Simulation summary

Compound  Space group  System  Functional  Remark  CBM effective mass [m₀]
O8Re2V  P-3m1  -  r2SCAN+rVV10  doubtful: the gap is so narrow that the bands may be inverted  1.30
RbAg2AuSe2  C2/m  -  AM05  -  0.38
AsBaO6V  P312  -  PBEsol  -  0.97
CsTiO6I  P312  -  PBEsol  -  0.77
AlIn2PSb2  Pm  -  r²SCAN  doubtful: the gap is so narrow that the bands may be inverted  0.05
CaCu3Ge2O12Si2  C2/m  -  r²SCAN  doubtful  7.77
YSiTe3  P-31m  sheet, 3 layers  r2SCAN+rVV10  -  0.34
AlCu2InS4  I-42m  -  r²SCAN  -  0.20
Mg3S2Te  Cm  -  PBEsol  -  0.23
CaMgN3Nb  C2  -  optB88-vdW  -  0.60
At2Cd  R-3m  2D form, 3-layer  HSE06+D3  -  0.16
AsBa3Na3Sb2  P-62m  -  optB86b-vdW  -  0.18
Cl2CrI  Cmcm  -  rVV10  not the ground state; doubtful  0.45
Ga4AlSb5  I-4  -  TASK  -  0.06
CdSe2Te2Zn3  P3m1  -  rMS-RPBEl  doubtful: the gap is so narrow that the bands may be inverted  0.08
RbSnTe2S  P-1  -  r²SCAN  -  0.49
AlGa3InP5  Cm  -  r2SCAN+D3(BJ)  doubtful  0.38
SSeZr  P2/m  -  r2SCAN+rVV10  -  0.50
AgOSeY  R-3m  -  TASK  -  0.49
Pt2Se5TeZr  Cm  2D form, 2-layer  optB88-vdW  -  0.67
CuI  P-3m1  sheet, 1 layer  rVV10  -  0.32
Cl2O2Pb2Zn  C2/m  -  LDA  -  0.43
LaO8Sc2Y  Cm  -  r2SCAN-L  -  2.03
BaCaPb2Sn4O12  P4/mmm  -  PBEsol  -  0.23